First-principles data

When the band of the Si-H stretch of SiH bonded to three Si (one mode per cell) at the reacting site after the step SiH3* → SiH* + H2(g) (at two bonded surface atoms (Si-SiH3 and Si-H)) on (110)-oriented silicon with hydrogen surface termination outside the reaction site (simulation cell of 1.3 nm²) is calculated with GGA-PBEsol (remark: the product may have lower forms), the d$_{avg}$ of the bonds involved in the stretching mode is 1.507 angstrom. We ran rev-vdW-DF2 on the band of the symmetric Si-Cl stretch of Cl bonded to Si (mixed with the skeletal bend at SiH bonded to two Cl and O; one mode per cell) at the reacting site after the step O-H* + SiHCl3 → O-SiHCl2* + HCl on a-SiO$_{2}$ (4.1 OH/nm²) (simulation cell of 1.5 nm²) (remark: one small patch, and a learned potential made the glass; the product may have lower forms) and found that its d$_{avg}$ of the bonds involved in the stretching mode is 2.067 angstrom.